TASK predicts that a near-interface V_Ga at Al2O3/Ga-terminated GaAs(001) (9.0 Å into the GaAs from interface 2, the lower cation-terminated (001) face of GaAs against Al2O3, at a site bonded to 4 As) (remark: one site in one model; one charge is only metastable; the defect moves or rebonds away from this site; not converged with the cell's size; the same calculation in HSE06 missed its lab check) has a (0/-1) charge transition level above the VBM of GaAs of -0.47 eV. HSE06 hybrid DFT predicts that As-vacancy defect near the interface between HfO2 and GaAs(110) (3.1 Å into the GaAs from interface 1, the upper (110) face of GaAs against HfO2, at a site bonded to 4 Ga) (remark: one site in one model; the defect moves or rebonds away from this site; this method missed its lab check) has a (+1/-1) charge transition level above the VBM of GaAs of 0.59 eV, a trap level (+1/-1) below EC of GaAs of 0.66 eV, a trap energy ET − EV for the +1/-1 transition, with respect to the a-HfO2 valence band of 4.04 eV and an Ec − E(+1/-1), amorphous HfO2 of 1.52 eV. HISS predicts that an interface-adjacent H interstitial at the coherent In0.5Ga0.5P/GaAs(001) heterointerface (4.2 Å into the GaAs from interface 1, bonded to 1 As + 1 Ga at charge +1, bonded to 1 Ga at charge -1) (remark: one site in one model; its depth differs with its charge; the same calculation in HSE06 missed its lab check) has a (+1/-1) charge transition level above the VBM of GaAs of 1.03 eV.